Computed values

r²SCAN predicts that YGa(111) surface (No. 63) (slab: large) has a meta-GGA (r2SCAN) adsorption energy for *N of -1.92 eV.

r²SCAN gives γ′-TaCo3(111) surface (slab: large) a meta-GGA (r2SCAN) adsorption energy for *N of -1.06 eV.

r²SCAN predicts that Hf3Nb2Ga3 (No. 193) (remark: −3.29 eV and −4.14 eV on other faces) has a meta-GGA (r2SCAN) adsorption energy for *N of -3.45 eV.

r²SCAN predicts that ScZr4S8(0001) surface (No. 166) has a meta-GGA (r2SCAN) adsorption energy for *N of 0.33 eV.

r²SCAN predicts that ordered FeGa0.25Al0.75(110) surface (No. 139) (slab: large) has a meta-GGA (r2SCAN) adsorption energy for *N of -0.25 eV, a meta-GGA (r2SCAN) adsorption energy for *O of -0.98 eV and an E_ads(N) − E_ads(O) (r2SCAN) of 0.729 eV.

r²SCAN gives Y2Ir(001) surface (No. 62) a meta-GGA (r2SCAN) adsorption energy for *N of -1.62 eV.

r²SCAN predicts that Ta5GeSi2 (No. 140) (remark: −3.43 eV on another face) has a meta-GGA (r2SCAN) adsorption energy for *N of -3.02 eV.

r²SCAN predicts that the (011) surface of SrNiIr (Imma) has a meta-GGA (r2SCAN) adsorption energy for *N of -1.34 eV.

r²SCAN gives Zr2CuSb3(001) surface (No. 115) (slab: large) a meta-GGA (r2SCAN) adsorption energy for *N of 0.00 eV.

r²SCAN predicts that Cr3B2(201) surface (No. 127) has a meta-GGA (r2SCAN) adsorption energy for *N of -1.60 eV.

r²SCAN gives orthorhombic RhGe(011) surface a meta-GGA (r2SCAN) adsorption energy for *N of 1.23 eV, a meta-GGA (r2SCAN) adsorption energy for *O of 1.20 eV and an E_ads(N) − E_ads(O) (r2SCAN) of 0.03 eV.

r²SCAN gives the (110) surface of Mn5GeB2 (I4/mcm) (slab: large) a meta-GGA (r2SCAN) adsorption energy for *N of -0.85 eV, a meta-GGA (r2SCAN) adsorption energy for *O of -1.26 eV and an E_ads(N) − E_ads(O) (r2SCAN) of 0.404 eV.

r²SCAN gives the (20-1) surface of La4Zn2N (C2/m) a meta-GGA (r2SCAN) adsorption energy for *N of -2.60 eV.

r²SCAN predicts that CaLaNi2(011) surface (No. 38) (slab: large) has a meta-GGA (r2SCAN) adsorption energy for *N of -1.97 eV, a meta-GGA (r2SCAN) adsorption energy for *O of -2.42 eV and an E_ads(N) − E_ads(O) (r2SCAN) of 0.451 eV.

r²SCAN gives YNi2(311) surface (No. 227) (slab: large) a meta-GGA (r2SCAN) adsorption energy for *N of -2.24 eV.

r²SCAN gives Co2MnGa(110) surface (No. 123) (slab: large) a meta-GGA (r2SCAN) adsorption energy for *N of -1.16 eV, a meta-GGA (r2SCAN) adsorption energy for *O of -0.68 eV and an E_ads(N) − E_ads(O) (r2SCAN) of -0.48 eV.